DFT results

strontium lead oxide (Sr4PbO5) (I4) by DFT (PBEsol) → formation energy -2.46 eV per atom
intermetallic DyCuPb (P4222) by PET-OMat-S (machine-learned potential) → formation energy -0.05 eV per atom
lead titanium tin oxide (PbTi2SnO6) (Fm-3m) by WC (remark: doubtful: it includes the strain energy of another functional's geometry) → formation energy -2.30 eV per atom
intermetallic Au2SnBi (P3m1) by DFT-LDA (remark: doubtful: it includes the strain energy of another functional's geometry) → formation energy -0.13 eV per atom
MnRh2Ga (Fm-3m) by rSCAN (remark: doubtful: it includes the strain energy of another functional's geometry) → formation energy -0.69 eV per atom
LuFeC2 (P4/nmm) by r2SCAN meta-GGA → formation energy -0.31 eV per atom
InAl2GaAs2Bi2 (Cm) by SCAN+rVV10 → formation energy -0.15 eV per atom
barium iron bismuth oxide (Ba2FeBiO6) (Fm-3m) by DFT (PBEsol) (remark: not the ground state) → formation energy -1.93 eV per atom